Fe4 Nb1 Ti6 W1 (space group No. 139) by mBEEF -> density of states within about 0.4 eV of the Fermi level 0.599 states/eV per atom
Ag1 Ir4 Ta3 (space group No. 123) by MACE-MPA-0 (machine-learned potential) -> volume 16 Å³/atom
Pb4Sn3S7 (space group Imm2) by hybrid DFT (HSE06) -> computed band gap 0.2 eV
Cu1 Ru4 Ta3 (space group No. 47), -2% uniaxial strain along [001] by DFT (r2SCAN) -> longest distance from Ta to its first shell of neighbours 3.272 Å, mean transverse strain 0.684 %
Pb2 S1 Sn4 Te5 (space group No. 156), +1.5% uniaxial strain along [11-20] by DFT (LDA) -> computed smallest direct gap 0.246 eV
Ni4 Pb4 Y3 (space group No. 71) by DFT (r2SCAN) -> formation energy -0.4 eV/atom
scheelite SrWO4, +1.5% uniaxial strain along [110] by AK13 -> computed smallest direct gap 4.990 eV
As1 K1 Sr1 (space group No. 129) by AM05 -> hole mass (harmonic mean over directions) 0.884 m_e
Fe2 La3 N6 (space group No. 139) by DFT (r2SCAN) -> volume 14 Å³/atom
F12 Na2 Os1 Ru1 (space group No. 5) by DFT (PBEsol) (remark: doubtful: the run may have ended in a false, metastable or unconverged electronic or spin state) -> computed band gap 0.0 eV
Au2 Pd1 Sn4 (space group No. 166) by DFT (PBEsol) -> volume 23 Å³/atom
Zr2CoNi3Ge3 (space group Amm2), +2% biaxial strain in the (001) plane by AM05 -> computed band gap 0.0 eV